{"compound": "NNiV3", "space_group": "Pm-3m", "system": "on the lattice of V3PtN", "method": "MACE-MPA-0 (machine-learned potential)", "B0 [GPa]": 189}
{"compound": "Li5O4Sb", "space_group": "C2/m", "method": "MACE-MPA-0 (machine-learned potential)", "B0 [GPa]": 67}
{"compound": "carbon ditelluride", "space_group": "Ibam", "method": "rVV10", "B0 [GPa]": 10}
{"compound": "FeB-type hafnium monosilicide", "method": "MACE-MPA-0 (machine-learned potential)", "B0 [GPa]": 160}
{"compound": "CdMg5Te6", "space_group": "P3m1", "method": "PBEsol", "B0 [GPa]": 37}
{"compound": "Al2BiSb", "space_group": "P-4m2", "method": "r2SCAN", "B0 [GPa]": 50}
{"compound": "Cu2PbSn3", "space_group": "Pn-3m", "method": "r2SCAN", "B0 [GPa]": 69}
{"compound": "Ag3Ga2Ni3", "space_group": "Pmmm", "system": "on the lattice of Ni3Cu3Ga2", "method": "MACE-MPA-0 (machine-learned potential)", "B0 [GPa]": 304}
{"compound": "AlMo8NiTi2", "space_group": "P-1", "method": "EAM (force field)", "B0 [GPa]": 180}
{"compound": "BaNi2Ga", "space_group": "P63/mmc", "method": "PET-OMat-S (machine-learned potential)", "B0 [GPa]": 59}
{"compound": "Co3Mo3Ru2", "space_group": "Pmm2", "method": "PBEsol", "B0 [GPa]": 256}
{"compound": "Cu3Au-type InSc3", "method": "PBEsol", "B0 [GPa]": 67}
{"compound": "CaCl4Sn", "space_group": "C2/m", "method": "r2SCAN+rVV10", "B0 [GPa]": 19}
{"compound": "As4Rb4TiZr", "space_group": "I222", "system": "on the lattice of Rb4ZrTiSb4", "method": "PBEsol", "B0 [GPa]": 5}
{"compound": "Au4InY", "space_group": "Cmmm", "method": "PET-OMat-S (machine-learned potential)", "B0 [GPa]": 100}
{"compound": "CoMoNi2Si5", "space_group": "Imm2", "method": "PET-OMat-S (machine-learned potential)", "B0 [GPa]": 158}
{"compound": "AlInSi2Te6", "space_group": "P312", "method": "r2SCAN+D3(BJ)", "B0 [GPa]": 28}
{"compound": "PbS3Zr", "space_group": "Pm-3m", "method": "LDA", "B0 [GPa]": 89}
{"compound": "Ir6Pt", "space_group": "C2/m", "method": "MACE-MPA-0 (machine-learned potential)", "B0 [GPa]": 404}
{"compound": "Ba2LaCoO6", "space_group": "Fm-3m", "method": "MACE-MPA-0 (machine-learned potential)", "B0 [GPa]": 106}
{"compound": "V8FeCoZn2", "space_group": "I4/mmm", "method": "r2SCAN", "remark": "doubtful", "B0 [GPa]": 157}
{"compound": "Ag2MgSe4Zr", "space_group": "I-4", "system": "on the lattice of MgAg2TiSe4", "method": "HSE12s", "B0 [GPa]": 59}
{"compound": "VFePdNi", "space_group": "P2/m", "system": "on the lattice of MnFePdNi", "method": "PBEsol", "B0 [GPa]": 185}
{"compound": "FeNi9Zn2", "space_group": "P4/mmm", "method": "PET-OMat-S (machine-learned potential)", "B0 [GPa]": 176}